Within r2SCAN+rVV10, the (101) surface of Hf2NiZnN in P4/nmm (13.0 Å film) (remark: doubtful: it includes the strain energy of another functional's geometry) is found to have a surface energy of 2.2 J/m2.
The (010) surface of scrutinyite (O2Pb) (11.9 Å film) was studied in r2SCAN+rVV10, where its surface energy equals 1.3 J/m2.
Within r2SCAN+rVV10, the (11-20) surface of SrCaAg2As2 in P-3m1 (4.5 Å film) is found to have a surface energy of 1.0 J/m2.
Within GGA-PBEsol, the (11-20) surface of Np2NSb in R-3m (10.0 Å film) is found to have a surface energy of 1.3 J/m2.
AgMg5Sn4(110) surface in P4/mmm, No. 123 (7.0 Å film) was studied in PET-OMAD-S (machine-learned potential), where its surface energy equals 0.6 J/m2.
Within SevenNet-l3i5 (machine-learned potential), AlGa4P4Sb(010) surface in Cm, No. 8 (5.9 Å film) is found to have a surface energy of 0.7 J/m2.
B8 BaO(10-10) surface (13.0 Å film) was studied in r²SCAN, where its surface energy equals 0.7 J/m2.
Al3As2InP2(11-20) surface in R3m, No. 160 (6.0 Å film) was studied in GGA-PBEsol, where its surface energy equals 0.8 J/m2.